Simulation summary

Crystal & Case & Functional & Remark & Total electron-impact ionization cross section at 10 eV [Å²] & Total electron-impact ionization cross section at 12 eV [Å²] & Total electron-impact ionization cross section at 15 eV [Å²] & Total electron-impact ionization cross section at 20 eV [Å²] & Total electron-impact ionization cross section at 30 eV [Å²] & Total electron-impact ionization cross section at 50 eV [Å²] \\
\hline
gaseous SiCl2(OMe2) & name: dichloro(dimethyl ether)silicon & binary-encounter-Bethe (BEB) theory on G0W0 levels//ωB97X-D3(BJ) & not checked against measurements & 0.321 & 1.06 & 3.29 & 7.40 & 13.2 & 17.7 \\